Computed values

## TiB<sub>2</sub> (P6/mmm), migration of the Al interstitial
optB86b-vdW on r2SCAN geometries results
remark: not checked against measurements; may not be converged with the cell's size
E<sub>sol</sub> of Al at the highest saddle point (μ_Al = E<sub>bulk</sub>): 11.51 eV

## Ta (Im-3m), migration of the Ag interstitial
optB86b-vdW on r2SCAN geometries results
remark: not checked against measurements
E<sub>sol</sub> of Ag at the highest saddle point (μ_Ag = E<sub>bulk</sub>): 5.54 eV

## WSi<sub>2</sub> (I4/mmm), migration of the Ti interstitial
r2SCAN results
remark: not checked against measurements; may not be converged with the cell's size
E<sub>sol</sub> of Ti at the highest saddle point (μ_Ti = E<sub>bulk</sub>): 7.78 eV

## MoSi<sub>2</sub> (I4/mmm), migration of the Zn interstitial
PBEsol on r2SCAN geometries results
remark: not checked against measurements; may not be converged with the cell's size
E<sub>sol</sub> of Zn at the highest saddle point (μ_Zn = E<sub>bulk</sub>): 7.11 eV

## Zr (P63/mmc), Co migration by the interstitial mechanism
PBEsol on r2SCAN geometries results
remark: not checked against measurements; a lower path may be missing
E<sub>sol</sub> of Co at the highest saddle point (μ_Co = E<sub>bulk</sub>): 0.94 eV

## W (Pm-3n), Cu migration by the interstitial mechanism
PBEsol on r2SCAN geometries results
remark: not checked against measurements
E<sub>sol</sub> of Cu at the highest saddle point (μ_Cu = E<sub>bulk</sub>): 6.40 eV

## Ti<sub>2</sub>N (P4<sub>2</sub>/mnm), migration of the Li interstitial
optB86b-vdW on r2SCAN geometries results
remark: not checked against measurements
E<sub>sol</sub> of Li at the highest saddle point (μ_Li = E<sub>bulk</sub>): 3.40 eV

## Nb (Im-3m), migration of the Cu interstitial
RPBE on r2SCAN geometries results
remark: not checked against measurements
E<sub>sol</sub> of Cu at the highest saddle point (μ_Cu = E<sub>bulk</sub>): 2.89 eV

## Ti (P6<sub>3</sub>/mmc), migration of the Cu interstitial
optB86b-vdW on r2SCAN geometries results
remark: not checked against measurements
E<sub>sol</sub> of Cu at the highest saddle point (μ_Cu = E<sub>bulk</sub>): 2.17 eV

## Hf (P6<sub>3</sub>/mmc), migration of the Co interstitial
RPBE on r2SCAN geometries results
remark: not checked against measurements; a lower path may be missing
E<sub>sol</sub> of Co at the highest saddle point (μ_Co = E<sub>bulk</sub>): 1.44 eV